First-principles data

When wurtzite-structure ZnO with 25% of its cation sites occupied by Be ((0001) film, biaxial strain ε = -2%, one quasi-random cation arrangement in a Zn<sub>36</sub>Be<sub>12</sub>O<sub>48</sub> cell) is calculated with r²SCAN+rVV10 (remark: this method missed its lab check), the optical dielectric constant normal to the c-axis is 3.85 and the electronic dielectric constant along [0001] is 4.00.
We ran HSE06 hybrid DFT on the (N<sub>O</sub>–N<sub>O</sub>) defect complex in sapphire (Al<sub>2</sub>O<sub>3</sub>) (charge +1, spin 1/2, about C1 symmetry, nucleus: Al with 4 O at 1.76 to 2.22 Å and 2 N at 1.86 to 2.05 Å, 2.05 Å from the atom with the most spin) (remark: the isotropic part lacks core polarization) and found that its ²⁷Al Fermi contact coupling A<sub>iso</sub> is -22.2 MHz and its ²⁷Al anisotropic hyperfine constant b (A∥ = a + 2b) is 3.88 MHz.
We ran r2SCAN meta-GGA on a Zn atom (bonded to 4 O; 2.92 Å from the defect) at an O vacancy (charge +2; the missing O was bonded to 4 Zn; nearest metals Zn at 1.7 Å, Zn at 2.1 Å, Zn at 2.9 Å, Zn at 2.9 Å and Zn at 3.0 Å) in amorphous In-Zn-O with In:Zn = 1:5 (remark: not checked against measurements; a learned potential made the glass; without the cell's charged background, about 0.2 eV higher per unit of positive charge; with the core hole its sign may differ) and found that its Zn 1s binding energy shift without final-state effects, relative to the Zn average in the defect-free film is 0.20 eV and its initial-state Zn 1s core-level shift (CLS) from the same atom's binding energy in the pristine structure is 0.26 eV.
When the reaction Hf(NEtMe)4 → Hf(NEtMe)3* + NEtMe* (dissociative adsorption) on bare wz-ZnO(10-10) surface (1.34 nm² surface cell) is calculated with rev-vdW-DF2//r²SCAN+rVV10 (remark: r2SCAN+rVV10 missed its lab check on barriers; a higher saddle may lie on the way; a lower path may exist; crowded by its periodic images; other bonds change too; the saddle covers only a later part of the step), the surface reaction barrier from the adsorbed reactant, E<sub>act</sub> is 0.71 eV, the apparent barrier referenced to separated reactants is -2.58 eV and the reverse reaction barrier measured from an intermediate is 0.49 eV.
We ran RPBE//r²SCAN+rVV10 on the etch step (*N)SiF3 + HCl(g) → *NH + SiClF3(g) (HCl breaking the last Si-N back bond; once the site has reacted with 2 HF) on amorphous Si<sub>3</sub>N<sub>4</sub> with NH<sub>2</sub> and NH surface densities of 4.3 and 4.3 nm⁻² (reacting Si initially has nearest neighbors F at 1.58, 1.58 and 1.58 Å and N at 1.67 Å and loses its bond to the one at 1.67 Å, 1.16 nm² cell) (remark: r2SCAN+rVV10 missed its lab check on barriers; its edge-sharing tetrahedra may be unusually reactive; one patch of a glass that a learned potential made; one site of one small amorphous model; the surface is metastable, as it has a lower form) and found that its E(TS) − E(adsorbed reactants) is 0.74 eV, its ΔE‡ measured from the separated reactants is 0.78 eV, its energy barrier for the back reaction from the adsorbed product complex is 0.61 eV and its maximum energy increase from any state to any later state along the reaction path, counting desorption is 0.87 eV.
We ran transition-state theory on PBE0-D3(BJ) on the gas-phase reaction AlMe2(vinyl) → AlHMe2 + C2H2 (remark: not checked against measurements; the saddle lies below the separated products) and found that its log10(k∞/s⁻¹) at 200 °C is -8.8, its log10(k∞/s⁻¹) at 300 °C is -4.9 and its log10(k∞/s⁻¹) at 400 °C is -2.2.
We ran r²SCAN-D4//ωB97X-D3(BJ) on the gas-phase ion-pair formation e⁻ + ZnMe(SiMe3) → Zn(SiMe3)⁺ + CH3⁻ + e⁻ (remark: not checked against measurements) and found that its E<sub>th</sub> (thermochemical, 0 K) is 8.94 eV.
We ran LC-ωPBE-D3(BJ)/SMD//B3LYP-D4 on the aqueous cleavage of the Si-Si bond of SiH2(OH)-Si(GeH3)3 (a cluster model of SiGe) by HF (3 further explicit waters, etchant at 1 mol/L, associative path) (remark: this method missed its lab check; the change with temperature is unreliable) and found that its log10 of the pseudo-first-order Eyring rate constant per bond in s⁻¹ at 80 °C and 1 mol/L etchant is -1.4.
When CHCHCHCH(a) → CHCHCHC(a) + H(a) on the Ru(0001) facet is calculated with rev-vdW-DF2, the d<sub>TS</sub>(C-H), breaking bond is 1.58 Å, the abs(ν<sub>imag</sub>) at the TS, rigid slab is 802 1/cm, the net charge on the adsorbate at the saddle point (Bader partitioning) is -0.87 e and the ΔZPE‡ (forward) is -0.11 eV.
When antisite disorder in NiSi (space group Pnma) (long-range order parameter 0.90, where 1 is ordered and 0 random, atoms at rest, averaged over directions) is calculated with PBEsol + Kubo-Greenwood (remark: not checked against measurements), the ρ<sub>0</sub> is 59.3 μΩ cm.
When a free-standing (001) slab of monoclinic (P21/c) Hf<sub>0.5</sub>Zr<sub>0.5</sub>O<sub>2</sub> with 6 cation layers (Hf and Zr ordered on alternate planes, 1 peroxide-forming O added to each side of the 27 Å² slab cell) is calculated with r²SCAN+rVV10 (remark: not checked against measurements), the effective coordination number in cation layer 1, counted from the surface with the higher vacuum level is 5.9, the effective coordination number in cation layer 2, counted from the surface with the higher vacuum level is 6.6, the effective coordination number in cation layer 3, counted from the surface with the higher vacuum level is 6.7, the effective coordination number in cation layer 4, counted from the surface with the higher vacuum level is 6.6, the effective coordination number in cation layer 5, counted from the surface with the higher vacuum level is 6.4 and the effective coordination number in cation layer 6, counted from the surface with the higher vacuum level is 5.9.
When ideal flat Al-terminated CuAl(001) surface of the C2/m phase, free of adsorbates (cut with its top layer 0.22 Å above the next (Al) layer, termination variant 1, 146 Å² surface cell, cell with β = 125°) is calculated with r2SCAN meta-GGA (remark: not checked against measurements; the bare face reconstructs in this cell), the share of surface-reflected electrons that conserve k∥ is 0.65 and the share of reflected electrons that change band is 0.44.
We ran HSE06 hybrid DFT on the V<sub>Ga</sub> defect in β-Ga<sub>2</sub>O<sub>3</sub> (space group C2/m, no. 12) (charge 0, spin 1/2, on the Ga site with 4 O at a mean 1.84 Å, about C1 symmetry, nucleus: O with 3 Ga at 1.84 to 1.92 Å, 2.56 Å from the atom with the most spin) (remark: this charge is never the stable one) and found that its local p-channel spin population (PAW-sphere projection) is 0.011 electrons.
When octafluorocyclobutane adsorbed on a free monolayer of h-BN (molecular adsorption, coverage 0.74 nm⁻²) is calculated with rev-vdW-DF2//r²SCAN+rVV10 (remark: not checked against measurements), the energy of adsorption, negative when adsorption is favorable is -0.27 eV.
We ran B2GP-PLYP-D3(BJ)//ωB97X-D3(BJ) on dissociative electron attachment to gas-phase SiF<sub>3</sub>(NH<sub>3</sub>) giving SiF<sub>2</sub>(NH<sub>3</sub>)⁻ (a weakly bound complex of fragments) + F (remark: not checked against measurements) and found that its E<sub>th</sub> (thermochemical, 0 K) is 4.40 eV.
We ran DD-PBE0 on HSE06 geometries on Al on Si's site next to a vacancy of N in Si2N2O (space group Cmc21) (charge -1, spin 1/2, about C1 symmetry, nucleus: Si with 1 O at 1.63 Å and 3 N at 1.70 to 1.72 Å, 5.81 Å from the atom with the most spin) (remark: the isotropic part lacks core polarization) and found that its isotropic ²⁹Si hyperfine parameter A<sub>iso</sub> is -24.8 MHz and its anisotropic ²⁹Si hyperfine constant b (A∥ = a + 2b) is -2.07 MHz.
When an O atom (neighbours Zn at 1.93 Å (which has 4 O), Zn at 2.05 Å (4 O), In at 2.07 Å (4 O), Zn at 2.39 Å (5 O); 2.74 Å from the defect) at interstitial H (charge 0; as H on metal; nearest metals In at 2.2 Å, Ga at 2.7 Å, Ga at 2.9 Å, Zn at 3.0 Å and Zn at 3.0 Å) in a-In–Ga–Zn–O with cation ratio In:Ga:Zn = 1:3:2 is calculated with HSE06 on r²SCAN geometries (remark: a learned potential made the glass; this form is never the stable one in HSE06), the contact hyperfine parameter for O-17 is -6.3 MHz, the principal value of A(¹⁷O) with the smallest magnitude is 5.7 MHz, the ¹⁷O hyperfine principal value (intermediate in magnitude) is 5.8 MHz and the ¹⁷O hyperfine tensor eigenvalue of greatest magnitude is -30.3 MHz.
When a shorted capacitor of tetragonal (P4mm) PbTiO3 (001) between Rh(001) electrodes (17 cation planes thick, ending in PbO, fcc Rh strained to fit the film, abrupt single-domain model, planes counted from the interface that the polarization points away from) is calculated with r²SCAN+rVV10 (remark: not checked against measurements), the average Bader charge of the cations in cation plane 13 is 1.43 e, the average Bader charge of the cations in cation plane 14 is 2.29 e, the average Bader charge of the cations in cation plane 15 is 1.43 e, the average Bader charge of the cations in cation plane 16 is 2.28 e and the average Bader charge of the cations in cation plane 17 is 1.06 e.
When the reaction O-H* + Ru(tmm)(CO)3 → O-Ru(CO)3(tmm·H)* (Ru(tmm)(CO)3 = tricarbonyl(trimethylenemethane)ruthenium) at a full inhibitor layer of trimethoxy(propyl)silane (bound by Si(nPr)(OMe)3 + H* → SiC5H13O2* + CH4O; 1.6 per nm²), less one molecule per cell, on a-Ta<sub>2</sub>O<sub>5</sub> (4.7 OH/nm²) (10 Pa gas pressure, 1.27 nm² cell) is calculated with transition-state theory on HSE06-D3(BJ)//r²SCAN+rVV10 (remark: not checked against measurements; one patch of a glass that a learned potential made; the product can fall back, so it assumes a further step that takes 1 s; the slab has a lower form; with estimated vibrations), the log10 of the net turnover frequency in s⁻¹ at 150 °C, neglecting competing reactions is -6.4, the log10 of the net turnover frequency in s⁻¹ at 250 °C, neglecting competing reactions is -6.1 and the log10 of the net turnover frequency in s⁻¹ at 350 °C, neglecting competing reactions is -7.3.
We ran r²SCAN-D4//PBE0-D3(BJ) on the gas-phase reaction MoOCl3 → MoCl3 + O (remark: not checked against measurements) and found that its bond dissociation enthalpy (BDE) at 298 K is 613.5 kJ mol⁻¹.
We ran DFT-LDA on undoped tetragonal ZrO<sub>2</sub> (P42/nmc) with charge-uncompensated vacancies on 3.12% of O sites (coherent with the polar phase's (001) plane at 0% biaxial strain, in its own energetically preferred orientation, Zr<sub>32</sub>O<sub>62</sub> simulation cell) (remark: the same calculation in r2SCAN+rVV10 missed its lab check) and found that its average clamped static dielectric constant is 46.5, its clamped static out-of-plane κ for a fourfold axis lying in the film plane is 59.7, its smallest principal component of the clamped static dielectric tensor is 19.9, its intermediate principal static dielectric constant at constant strain is 58.5 and its largest principal static relative permittivity ε^S is 61.1.
When the reaction Mo(PhEt)2 → C16H19Mo* + H* (by C-H scission; Mo(PhEt)2 = bis(ethylbenzene)molybdenum) on Mo(110) (clean surface) (10 Pa gas pressure, 1.12 nm² cell) is calculated with transition-state theory on r²SCAN+rVV10 (remark: this method missed its lab check on sticking probabilities; a lower path may exist; crowded by its periodic images; the adsorbed molecule has a nearly broken bond), the Arrhenius activation energy of the reaction from the adsorbed state at 250 °C is 0.47 eV, the log10(A / s⁻¹) for the reaction from the adsorbed state at 250 °C is 14.0 and the common logarithm of the forward reaction rate coefficient (per second, from the adsorbed state) at 250 °C is 9.5.
We ran ωB97M-V/C-PCM//B3LYP-D4 on the aqueous cleavage of the Si-O bond of SiF3-OSiH3 (a cluster model of SiO2) by H3PO4 with H3O⁺ (3 further explicit waters, etchant at 1 mol/L, its parts already together, associative path) (remark: this method missed its lab check; the change with temperature is unreliable; rough, as its top isn't a saddle) and found that its log10 k (Eyring, per bond, k in s⁻¹, 80 °C, 1 M preassociated etchant) is 1.6 and its log10 k (Eyring, per bond, k in s⁻¹, 160 °C, 1 M preassociated etchant) is 2.0.
When chlorine displaced off-center from the molybdenum lattice site in Mo<sub>3</sub>Si (space group Pm-3n, no. 223) is calculated with LAK + defect scattering theory (remark: not checked against measurements), the specific residual resistivity (dilute limit) is 18.8 μΩ cm per at.%.